DFT-PBE predicts that Pb3Cd2Te5 [C2/m] has a lowest optical phonon at the zone centre (negative if imaginary) of 10.62 cm⁻¹.